Calculated properties

KSmSe2 in R-3m | r2SCAN+rVV10 shifted to the HSE06 gap (remark: 4f levels left out) | onset of direct absorption at 1 per μm 3.37 eV | theoretical onset above band gap 0.73 eV | onset of direct absorption at 10 per μm 3.48 eV | direct absorption at 589 nm 0.00 per μm | efficiency of an ideal solar cell 0.5 μm thick by direct absorption 1.4 %
Li2Cd3(SeO3)4 in P-1 | r2SCAN shifted to the HSE06 gap | onset of direct absorption at 1 per μm 5.25 eV | theoretical onset above band gap 0.21 eV | onset of direct absorption at 10 per μm 5.73 eV | direct absorption at 589 nm 0.00 per μm | efficiency of an ideal solar cell 0.5 μm thick by direct absorption 0.0 %
rubidium scandium double tungstate in P-3m1 | r2SCAN shifted to the HSE06 gap | onset of direct absorption at 1 per μm 5.90 eV | theoretical onset above band gap 0.14 eV | onset of direct absorption at 10 per μm 6.16 eV | direct absorption at 589 nm 0.00 per μm | efficiency of an ideal solar cell 0.5 μm thick by direct absorption 0.0 %
LaHgO2Cl in P21/m | r2SCAN shifted to the HSE06 gap | onset of direct absorption at 1 per μm 4.65 eV | theoretical onset above band gap 0.41 eV | onset of direct absorption at 10 per μm 5.44 eV | direct absorption at 589 nm 0.00 per μm | efficiency of an ideal solar cell 0.5 μm thick by direct absorption 0.0 %
cesium monouranate in I4/mmm | r2SCAN shifted to the HSE06 gap + spin-orbit coupling | onset of direct absorption at 1 per μm 3.82 eV | theoretical onset above band gap 0.68 eV | onset of direct absorption at 10 per μm 4.40 eV | direct absorption at 589 nm 0.00 per μm | efficiency of an ideal solar cell 0.5 μm thick by direct absorption 0.4 %
Y2ZnPdO6 in P21/c | r2SCAN shifted to the HSE06 gap | onset of direct absorption at 1 per μm 3.40 eV | theoretical onset above band gap 0.30 eV | onset of direct absorption at 10 per μm 3.63 eV | direct absorption at 589 nm 0.00 per μm | efficiency of an ideal solar cell 0.5 μm thick by direct absorption 1.9 %
CuCo2(PO4)2 in P-1 | r2SCAN+U shifted to the HSE06 gap | onset of direct absorption at 1 per μm 3.69 eV | theoretical onset above band gap 0.30 eV | onset of direct absorption at 10 per μm 4.09 eV | direct absorption at 589 nm 0.00 per μm | efficiency of an ideal solar cell 0.5 μm thick by direct absorption 0.7 %
HgCo(CO3)2 in R-3 | r2SCAN+U shifted to the HSE06 gap | onset of direct absorption at 1 per μm 4.04 eV | theoretical onset above band gap 0.87 eV | onset of direct absorption at 10 per μm 4.66 eV | direct absorption at 589 nm 0.00 per μm | efficiency of an ideal solar cell 0.5 μm thick by direct absorption 0.1 %
Ga2GeBr8 in C2/m | r2SCAN+rVV10 shifted to the HSE06 gap | onset of direct absorption at 1 per μm 3.92 eV | theoretical onset above band gap 0.33 eV | onset of direct absorption at 10 per μm 4.06 eV | direct absorption at 589 nm 0.00 per μm | efficiency of an ideal solar cell 0.5 μm thick by direct absorption 0.1 %
C8H9N3 in P21/c | r2SCAN+rVV10 shifted to the HSE06 gap | onset of direct absorption at 1 per μm 3.82 eV | theoretical onset above band gap 0.01 eV | onset of direct absorption at 10 per μm 3.85 eV | direct absorption at 589 nm 0.00 per μm | efficiency of an ideal solar cell 0.5 μm thick by direct absorption 0.2 %
MgSn2O5 in Cmcm | r2SCAN shifted to the HSE06 gap | onset of direct absorption at 1 per μm 4.32 eV | theoretical onset above band gap 0.72 eV | onset of direct absorption at 10 per μm 4.87 eV | direct absorption at 589 nm 0.00 per μm | efficiency of an ideal solar cell 0.5 μm thick by direct absorption 0.1 %
Pb2YTaO6 in C2/m | r2SCAN shifted to the HSE06 gap + spin-orbit coupling | onset of direct absorption at 1 per μm 3.03 eV | theoretical onset above band gap 0.27 eV | onset of direct absorption at 10 per μm 4.00 eV | direct absorption at 589 nm 0.00 per μm | efficiency of an ideal solar cell 0.5 μm thick by direct absorption 3.9 %
Na2LiCoF6 in I4/m | r2SCAN+U shifted to the HSE06 gap | onset of direct absorption at 1 per μm 5.39 eV | theoretical onset above band gap 0.12 eV | onset of direct absorption at 10 per μm 6.80 eV | direct absorption at 589 nm 0.00 per μm | efficiency of an ideal solar cell 0.5 μm thick by direct absorption 0.0 %
tavorite-type LiMg(SO4)F | r2SCAN shifted to the HSE06 gap | onset of direct absorption at 1 per μm 9.37 eV | theoretical onset above band gap 1.12 eV | onset of direct absorption at 10 per μm 10.10 eV | direct absorption at 589 nm 0.00 per μm | efficiency of an ideal solar cell 0.5 μm thick by direct absorption 0.0 %
RbNpVCl6 in P-31c | r2SCAN+U+rVV10 shifted to the HSE06 gap | onset of direct absorption at 1 per μm 4.42 eV | theoretical onset above band gap 0.65 eV | onset of direct absorption at 10 per μm 5.06 eV | direct absorption at 589 nm 0.00 per μm | efficiency of an ideal solar cell 0.5 μm thick by direct absorption 0.0 %
Tl2Fe(CO3)2 in C2/m | r2SCAN+U+rVV10 shifted to the HSE06 gap | onset of direct absorption at 1 per μm 3.25 eV | theoretical onset above band gap 0.28 eV | onset of direct absorption at 10 per μm 4.56 eV | direct absorption at 589 nm 0.00 per μm | efficiency of an ideal solar cell 0.5 μm thick by direct absorption 2.2 %